Compound & Symmetry & Case & Theory & Remark & Result \\
\hline
cyclo[C(CH$_{3}$)CH$_{2}$CH$_{2}$CHCHCH]* + * → cyclo[C(CH$_{3}$)CH$_{2}$CHCHCHCH]* + H* over Mo(110) & - & - & optB88-vdW//rev-vdW-DF2 & not checked against measurements & reaction energy (each species adsorbed separately) -0.51 eV \\
gas-phase dissociation TiCpBr2 → TiCpBr + Br & - & - & PBE0-D3(BJ)//ωB97X-D3(BJ) & not checked against measurements & bond dissociation energy at 0 K 3.74 eV \\
gaseous Ta(NEt)Br3 & - & name: tribromo(ethylimido)tantalum & ωB97X-D3(BJ) & - & Ta-N distance 1.734 Å; Ta-Br distance (center to ligand) 2.436 Å; Br-Ta-Br angle 112 degrees; Br-Ta-N angle 107 degrees \\
W3O8 & Pbam & - & RPBE//rev-vdW-DF2 & not checked against measurements & harmonic free energy of formation at 200 °C (from solid W and O2 gas at 1 bar) -1.604 eV/atom; harmonic free energy of formation at 300 °C (from solid W and O2 gas at 1 bar) -1.538 eV/atom; harmonic free energy of formation at 400 °C (from solid W and O2 gas at 1 bar) -1.473 eV/atom \\
hydrogenated amorphous silicon carbon nitride (SiCN:H) with 21 at.% H (model composition Si$_{46}$N$_{32}$C$_{26}$H$_{28}$) & - & one NO molecule, at the minimum-energy site of one simulation cell, centre 2.15 Å from the closest atom of the guest-free glass, closest contact N···H = 2.45 Å & r²SCAN+rVV10 & not checked against measurements; the glass is a bond-switching model; bonds of the glass change; the search can miss sites where the gas takes an electron or reacts; for the intact gas, which may also react with the glass & solution energy (from the free gas, negative if bound) -0.40 eV; zero-point correction to the solution energy 0.03 eV \\
gas-phase dissociative electron attachment e⁻ + AsCl2(OtBu) → AsCl(OtBu)⁻ + Cl & - & - & ωB97M-V//ωB97X-D3(BJ) & not checked against measurements & thermochemical threshold energy at 0 K 1.94 eV \\
gaseous LaH⁻ & - & doublet, anion of: lanthanum monohydride & ωB97X-D3(BJ) & - & zero-point energy 0.071 eV; harmonic wavenumber 1150 cm-1 \\
monoclinic Ga$_{2}$O$_{3}$ & - & aluminum–hydrogen defect pair ($\mathrm{Al_{Ga}}$–$\mathrm{H_{i}}$), charge +1, at a 6-fold site of Ga, Cs symmetry, local vibrational mode: the 2nd highest of 2, a bend or wag of H across its bond to O & RPBE at r²SCAN's lattice & - & harmonic wavenumber 1026 cm-1 \\